Computed values

Task: estimate the DFT-PBEsol result for V4AgCuC2 [No. 187].
Answer: min. optical phonon freq. at Γ (imag. as negative) 61.37 cm-1, ρ_ab (phonon-limited, 300 K) 32.64 μΩ-cm, phonon-induced electrical resistivity in the c direction at 300 K 24.90 μΩ-cm, λ 0.457 and electronic mean free path ℓ at 300 K 4.117 nm

Q: What does DFT (r2SCAN) give for white tin (Sn) (+1.6% biaxial strain in the (100) plane)?
A: The min. optical phonon freq. at Γ (imag. as negative) is 47.44 cm-1.

Q: What does SevenNet-l3i5 (machine-learned potential) give for GaSiSb [No. 164]?
A: The min. optical phonon freq. at Γ (imag. as negative) is 39.54 cm-1.

Task: estimate the DFT (r2SCAN) result for ordered Mg0.5Cd0.25Zn0.25O [No. 8] (-0.5% biaxial strain in the (001) plane).
Answer: min. optical phonon freq. at Γ (imag. as negative) 72.57 cm-1, average high-frequency dielectric constant 3.644 and n_∞ (orientational average) 1.909

Task: estimate the DFT (r2SCAN) result for Na3TaSe3S [No. 8].
Answer: min. optical phonon freq. at Γ (imag. as negative) 38.24 cm-1

Q: What does DFT (r2SCAN) give for β-MoB [Cmcm] (+0.8% biaxial strain in the (001) plane)?
A: The min. optical phonon freq. at Γ (imag. as negative) is 189.4 cm-1.

Task: estimate the DFT-PBEsol result for ScNbV4 [No. 216].
Answer: min. optical phonon freq. at Γ (imag. as negative) 75.41 cm-1

Task: estimate the BEEF-vdW result for B19 TiPd (+1.2% biaxial strain in the (100) plane).
Answer: min. optical phonon freq. at Γ (imag. as negative) 68.00 cm-1

Q: What does hybrid DFT (HSE06) give for PtAg3 [C2/m]?
A: The min. optical phonon freq. at Γ (imag. as negative) is 74.78 cm-1.

Q: What does GFN1-xTB (tight binding) give for Al3P2As [P3m1]?
A: The min. optical phonon freq. at Γ (imag. as negative) is 60.50 cm-1.

Q: What does SevenNet-l3i5 (machine-learned potential) give for ordered RuAl0.75In2.25 [No. 1] (+1.2% biaxial strain in the (001) plane)?
A: The min. optical phonon freq. at Γ (imag. as negative) is 32.61 cm-1.

Q: What does DFT (r2SCAN) give for K4HCl2Br [P2/m]?
A: The min. optical phonon freq. at Γ (imag. as negative) is 50.97 cm-1, the average high-frequency dielectric constant is 2.368 and the n_∞ (orientational average) is 1.539.

Q: What does DFT-PBEsol give for NiSi [No. 194]?
A: The min. optical phonon freq. at Γ (imag. as negative) is 183.0 cm-1.

Task: estimate the DFT-PBEsol result for chalcopyrite CuAlSe2.
Answer: min. optical phonon freq. at Γ (imag. as negative) 61.21 cm-1, κ_l,avg (300 K) 6.580 W/mK, basal-plane (⊥ c) lattice thermal conductivity at T = 300 K 6.617 W/mK and direction-averaged lattice contribution to the thermal conductivity at 300 K with every element isotopically pure 6.660 W/mK

Task: estimate the DFT-PBEsol result for BeMg3Te4 [Cm].
Answer: min. optical phonon freq. at Γ (imag. as negative) 37.07 cm-1, average high-frequency dielectric constant 6.154 and n_∞ (orientational average) 2.481

Q: What does HISS give for Nb2IrCo3 [No. 166]?
A: The min. optical phonon freq. at Γ (imag. as negative) is -91.68 cm-1.

Q: What does hybrid DFT (HSE06) give for Co2NiAl3 [No. 123] (on the lattice of Co2PtAl3)?
A: The min. optical phonon freq. at Γ (imag. as negative) is 118.3 cm-1.

Task: estimate the DFT-PBEsol result for Y2HfP3 [No. 164].
Answer: min. optical phonon freq. at Γ (imag. as negative) 100.5 cm-1, ρ_ab (phonon-limited, 300 K) 18.01 μΩ-cm, phonon-induced electrical resistivity in the c direction at 300 K 28.45 μΩ-cm, λ 0.251 and electronic mean free path ℓ at 300 K 10.90 nm

Task: estimate the DFT (LDA) result for NbHgI4 [No. 12] (remark: doubtful: it relaxed to a cell whose proportions differ from the given one's by over 8%).
Answer: min. optical phonon freq. at Γ (imag. as negative) 40.85 cm-1

Q: What does PET-OMat-S (machine-learned potential) give for Nb4Mn [No. 87]?
A: The min. optical phonon freq. at Γ (imag. as negative) is 143.5 cm-1.

Task: estimate the PET-OMAD-S (machine-learned potential) result for LaCuO3 [R-3c] (-1% biaxial strain in the (10-10) plane).
Answer: min. optical phonon freq. at Γ (imag. as negative) 69.20 cm-1

Task: estimate the DFT-PBEsol result for Cu5Sn [R32].
Answer: min. optical phonon freq. at Γ (imag. as negative) 80.11 cm-1

Q: What does rVV10 give for Pt3TeSe5 [P3m1]?
A: The min. optical phonon freq. at Γ (imag. as negative) is 28.09 cm-1.

Experiment gives GaN (P63mc) a thermal conductivity of 2 W/(cm K) (single crystal, 1e+18 carriers per cm³, in the basal plane, 298 K, n-type, laser flash). Experiment gives unstrained GaN (wurtzite, P63mc) a thermal conductivity of 2 W/(cm K) and a thermal conductivity of 225 W/(m K) (along c, low defect density, natural isotopes).
Task: estimate the DFT-PBEsol result for rock-salt GaN [Fm-3m] (-1% uniaxial strain along [001]).
Answer: min. optical phonon freq. at Γ (imag. as negative) 219.2 cm-1, κ_l,avg (300 K) 9.591 W/mK, basal-plane (⊥ c) lattice thermal conductivity at T = 300 K 9.350 W/mK, lattice thermal conductivity in the c direction at 300 K 10.07 W/mK and direction-averaged lattice contribution to the thermal conductivity at 300 K with every element isotopically pure 9.646 W/mK

Q: What does DFT (r2SCAN) give for NbCuNi6 [No. 65] (at 4 GPa)?
A: The min. optical phonon freq. at Γ (imag. as negative) is 92.07 cm-1.

Task: estimate the PET-OMat-S (machine-learned potential) result for CrFeCoSn [F-43m].
Answer: min. optical phonon freq. at Γ (imag. as negative) 141.9 cm-1

Q: What does DFT-PBEsol give for ZrPd [No. 129]?
A: The min. optical phonon freq. at Γ (imag. as negative) is 110.5 cm-1.

Task: estimate the PET-MAD-S 1.6 (machine-learned potential) result for Na2CdSiS3Te [No. 8].
Answer: min. optical phonon freq. at Γ (imag. as negative) 51.47 cm-1

Q: What does MACE-MPA-0 (machine-learned potential) give for Ba2OsBiO6 [R-3] (+1.5% uniaxial strain along [1-100], other dimensions held) (remark: not the ground state)?
A: The min. optical phonon freq. at Γ (imag. as negative) is 50.97 cm-1.

Task: estimate the DFT-PBEsol result for TiCoAl5 [No. 123].
Answer: min. optical phonon freq. at Γ (imag. as negative) 194.2 cm-1

Task: estimate the DFT (r2SCAN) result for Cs2WO2S2 [No. 15] (-1.5% biaxial strain in the (001) plane).
Answer: min. optical phonon freq. at Γ (imag. as negative) 23.63 cm-1, average high-frequency dielectric constant 3.146 and n_∞ (orientational average) 1.774

Task: estimate the DFT-PBEsol result for Li4CdN2 [No. 166].
Answer: min. optical phonon freq. at Γ (imag. as negative) 156.9 cm-1, average high-frequency dielectric constant 6.771 and n_∞ (orientational average) 2.602